First-principles data

When W on Hf's site next to a vacancy of Hf in monoclinic HfO2 in P21/c (charge -3, spin 1/2, about C1 symmetry, nucleus: O with 1 W at 1.81 Å and 1 Hf at 2.06 Å, 1.81 Å from the atom with the most spin) is calculated with r2SCAN on HSE06 geometries, the quadrupole coupling eQVzz/h of ¹⁷O is 2.62 MHz and the net spin on the atom (in its Voronoi cell) is 0.000 electrons.